Computed values

Sr2CaAg2 (P4/mbm) / DFT-HSE06 / mean density of states in a window of roughly ±0.4 eV centred on EF 0.576 states/eV per atom